DFT results

a-ZrO₂-Nb₂O₅-Ta₂O₅ (molar ratio 83:11.1:5.8) / r²SCAN with HSE06's shift (remark: a learned potential made the glass) / computed optical band gap (Tauc): 4.45 eV / RI at 633 nm: 2.213
amorphous Sb48Ge13Se39 / r²SCAN with HSE06's shift (remark: a learned potential made the glass; this method failed a lab check: Tauc gap, between like materials) / computed optical band gap (Tauc): 0.397 eV
a-Si₀.₅₂Ba₀.₃₅Zr₀.₁₃O₁.₃₃N₀.₂₂ / r²SCAN+rVV10 (remark: a learned potential made the glass) / density: 4.164 g cm⁻³ / E-modulus: 63.6 GPa / avg. CN of cations: 5.54 / average bond length d_avg: 2.288 Å / formation energy per atom (E_form): -2.94 eV/atom
a-ZnO-Ga₂O₃-WO₃-SnO₂ (molar ratio 56.3:14.9:16.1:12.6) / r²SCAN with HSE06's shift (remark: a learned potential made the glass) / computed optical band gap (Tauc): 3.54 eV / RI at 633 nm: 2.015
amorphous Hf78Zr12Si10 oxynitride with 21% N / r²SCAN with HSE06's shift (remark: a learned potential made the glass) / computed optical band gap (Tauc): 4.11 eV / RI at 633 nm: 2.214
a-Al₂O₃-ZnO-SnO₂ (molar ratio 23.5:42:34.6) / r²SCAN with HSE06's shift (remark: a learned potential made the glass) / computed optical band gap (Tauc): 3.08 eV / RI at 633 nm: 1.899
a-Se₅₁Ge₂₈As₂₁ / r²SCAN with HSE06's shift (remark: a learned potential made the glass) / RI at 1550 nm: 2.908
a-Sb₄₅Se₃₆Ge₁₂Si₇ / r²SCAN with HSE06's shift (remark: a learned potential made the glass) / RI at 1550 nm: 4.304
amorphous B68Ge16Si16 oxide / r²SCAN with HSE06's shift (remark: a learned potential made the glass) / computed optical band gap (Tauc): 6.12 eV / RI at 633 nm: 1.510
a-HfO₂-ZrO₂-La₂O₃ (molar ratio 64.1:25.4:10.5) / r²SCAN+rVV10 (remark: a learned potential made the glass) / density: 7.752 g cm⁻³ / E-modulus: 123 GPa / avg. CN of cations: 6.42 / average bond length d_avg: 2.191 Å / formation energy per atom (E_form): -3.73 eV/atom
a-Al₀.₉₅La₀.₀₅O₀.₆N₀.₆ / r²SCAN+rVV10 (remark: a learned potential made the glass) / density: 3.378 g cm⁻³ / E-modulus: 196 GPa / avg. CN of cations: 4.34 / average bond length d_avg: 1.909 Å / formation energy per atom (E_form): -2.25 eV/atom
amorphous Si50Y23P21Ba6 oxide / r²SCAN+rVV10 (remark: a learned potential made the glass) / density: 3.247 g cm⁻³ / E-modulus: 67.5 GPa / avg. CN of cations: 4.78 / average bond length d_avg: 1.931 Å / formation energy per atom (E_form): -3.09 eV/atom
amorphous In47Zn26Sn17Zr10 oxide / r²SCAN+rVV10 (remark: a learned potential made the glass) / density: 6.446 g cm⁻³ / E-modulus: 109 GPa / avg. CN of cations: 5.45 / average bond length d_avg: 2.107 Å / formation energy per atom (E_form): -1.95 eV/atom
a-Se₆₉Ge₁₄Te₁₁S₆ / DFT (r2SCAN) (remark: a learned potential made the glass) / low-frequency dielectric constant: 10.8
Si0.73Al0.27O0.509N0.904 glass / DFT (r2SCAN) (remark: a learned potential made the glass) / low-frequency dielectric constant: 7.98
amorphous Si43Al39Sr18 oxide / r²SCAN with HSE06's shift (remark: a learned potential made the glass) / computed optical band gap (Tauc): 6.14 eV / RI at 633 nm: 1.577
a-HfO₂-La₂O₃ (molar ratio 75:25) / r²SCAN with HSE06's shift (remark: a learned potential made the glass) / computed optical band gap (Tauc): 5.45 eV / RI at 633 nm: 2.073
a-Se₆₆Sb₂₄Ge₁₀ / r²SCAN+rVV10 (remark: a learned potential made the glass) / density: 4.830 g cm⁻³ / E-modulus: 18.3 GPa / ⟨CN⟩: 2.54 / average bond length d_avg: 2.540 Å / formation energy per atom (E_form): -0.171 eV/atom
a-Si₀.₇₁Mg₀.₂₄La₀.₀₅O₀.₆₄N₀.₇₃ / DFT (r2SCAN) (remark: a learned potential made the glass) / low-frequency dielectric constant: 8.89
amorphous Nb57Zr31Ta12 oxide / DFT (r2SCAN) (remark: a learned potential made the glass) / low-frequency dielectric constant: 20.6
a-La₂O₃-ZrO₂-Sc₂O₃ (molar ratio 42.1:49.6:8.3) / r²SCAN with HSE06's shift (remark: a learned potential made the glass) / computed optical band gap (Tauc): 5.14 eV / RI at 633 nm: 2.090
amorphous Al58Si35Ba7 oxide / DFT (r2SCAN) (remark: a learned potential made the glass) / low-frequency dielectric constant: 7.01
a-ZrO₂-La₂O₃-TiO₂ (molar ratio 69.7:12.4:18) / DFT (r2SCAN) (remark: a learned potential made the glass) / low-frequency dielectric constant: 25.5
a-Ta₂O₅-HfO₂-SiO₂ (molar ratio 39.9:50.3:9.8) / r²SCAN+rVV10 (remark: a learned potential made the glass) / density: 7.655 g cm⁻³ / E-modulus: 104 GPa / avg. CN of cations: 5.75 / average bond length d_avg: 2.000 Å / formation energy per atom (E_form): -3.23 eV/atom